BF3 on the (111) face of fluorinated bixbyite Y2O3 with 3.1 bridging F/nm², coverage 0.52 per nm², intact
functional: r2SCAN+rVV10
deformation energy of the surface: 0.52 eV
E(adsorbate in adsorbed geometry) − E(relaxed free adsorbate): 2.23 eV
interaction energy between the deformed adsorbate and the deformed surface: -5.61 eV
Ec^nl contribution to E_ads: -0.23 eV
adsorption ΔZPE: 0.03 eV
highest harmonic wavenumber of the adsorbate: 1102 cm-1

adsorption of Si2Cl6 on bare hexagonal La2O3(0001), coverage 0.83 per nm², intact
functional: r2SCAN+rVV10
remark: at best metastable, as a reacted form is lower in r2SCAN+rVV10
deformation energy of the surface: 1.10 eV
E(adsorbate in adsorbed geometry) − E(relaxed free adsorbate): 2.67 eV
interaction energy between the deformed adsorbate and the deformed surface: -5.92 eV
Ec^nl contribution to E_ads: -0.52 eV

MoO2Cl2 adsorption complex on clean Nb(110), coverage 0.81 per nm², intact
functional: r2SCAN+rVV10
remark: partly dissociated, with a bond stretched by over 18%
deformation energy of the surface: 0.62 eV
E(adsorbate in adsorbed geometry) − E(relaxed free adsorbate): 9.38 eV
interaction energy between the deformed adsorbate and the deformed surface: -17.66 eV
Ec^nl contribution to E_ads: -0.70 eV
adsorption ΔZPE: -0.01 eV
highest harmonic wavenumber of the adsorbate: 478 cm-1

tetrakis(dimethylamido)hafnium(IV) on the clean InAs(110) surface, coverage 0.64 per nm², intact
functional: r2SCAN+rVV10
deformation energy of the surface: 0.34 eV
E(adsorbate in adsorbed geometry) − E(relaxed free adsorbate): 1.25 eV
interaction energy between the deformed adsorbate and the deformed surface: -3.51 eV
Ec^nl contribution to E_ads: -0.83 eV

SiH2(NEt2)2 adsorbed on bare β-Si3N4(0001), coverage 0.67 per nm², intact
functional: r2SCAN+rVV10
remark: partly dissociated, with a bond stretched by over 18%; the surface is metastable, as it has a lower form; at best metastable, as a reacted form is lower in r2SCAN+rVV10
deformation energy of the surface: 1.81 eV
E(adsorbate in adsorbed geometry) − E(relaxed free adsorbate): 5.14 eV
interaction energy between the deformed adsorbate and the deformed surface: -11.63 eV
Ec^nl contribution to E_ads: -0.84 eV

trifluoroacetylacetone (enol) adsorbed on bare monoclinic HfO2(-111), coverage 0.76 per nm², intact
functional: r2SCAN+rVV10
remark: at best metastable, as a reacted form is lower in r2SCAN+rVV10
deformation energy of the surface: 1.77 eV
E(adsorbate in adsorbed geometry) − E(relaxed free adsorbate): 3.53 eV
interaction energy between the deformed adsorbate and the deformed surface: -7.58 eV
Ec^nl contribution to E_ads: -0.61 eV

PH3 on chlorinated α-phase Al2O3(0001), terminal Cl density 5.1 nm⁻², bridging OH density 5.1 nm⁻², coverage 0.73 per nm², intact
functional: r2SCAN+rVV10
deformation energy of the surface: 0.29 eV
E(adsorbate in adsorbed geometry) − E(relaxed free adsorbate): 0.05 eV
interaction energy between the deformed adsorbate and the deformed surface: -0.77 eV
Ec^nl contribution to E_ads: -0.21 eV
adsorption ΔZPE: 0.09 eV
highest harmonic wavenumber of the adsorbate: 2483 cm-1

SiMe3(NMe2) adsorbed on fluorinated monoclinic ZrO2(001), with 7.5 bridging F per nm², coverage 0.93 per nm², intact
functional: r2SCAN+rVV10
deformation energy of the surface: 0.35 eV
E(adsorbate in adsorbed geometry) − E(relaxed free adsorbate): 0.33 eV
interaction energy between the deformed adsorbate and the deformed surface: -1.92 eV
Ec^nl contribution to E_ads: -0.55 eV

ZrCp(NMe2)3 adsorbed on bare NiSi(010), in the setting Pnma, whose b is the shortest axis, coverage 0.44 per nm², intact
functional: r2SCAN+rVV10
remark: partly dissociated, with a bond stretched by over 18%; the thin slab distorts; the surface is metastable, as it has a lower form
deformation energy of the surface: 0.37 eV
E(adsorbate in adsorbed geometry) − E(relaxed free adsorbate): 3.99 eV
interaction energy between the deformed adsorbate and the deformed surface: -7.38 eV

Ta(NMe2)5 adsorbed on bare Ta(110), coverage 0.81 per nm², intact
functional: r2SCAN+rVV10
remark: partly dissociated, with a bond stretched by over 18%; at best metastable, as a reacted form is lower in r2SCAN+rVV10
deformation energy of the surface: 0.74 eV
E(adsorbate in adsorbed geometry) − E(relaxed free adsorbate): 3.81 eV
interaction energy between the deformed adsorbate and the deformed surface: -6.71 eV
Ec^nl contribution to E_ads: -1.46 eV

GaMe3 adsorbed on Ge(111), with one H on each top Ge atom, coverage 0.80 per nm², intact
functional: r2SCAN+rVV10
deformation energy of the surface: 0.01 eV
E(adsorbate in adsorbed geometry) − E(relaxed free adsorbate): 0.03 eV
interaction energy between the deformed adsorbate and the deformed surface: -0.45 eV
Ec^nl contribution to E_ads: -0.25 eV

RuCp2 adsorbed on bare Pt(111), coverage 0.94 per nm², intact
functional: r2SCAN+rVV10
remark: the program warned about an electronic state; partly dissociated, with a bond stretched by over 18%
deformation energy of the surface: 0.30 eV
E(adsorbate in adsorbed geometry) − E(relaxed free adsorbate): 6.56 eV
interaction energy between the deformed adsorbate and the deformed surface: -9.10 eV
Ec^nl contribution to E_ads: -1.13 eV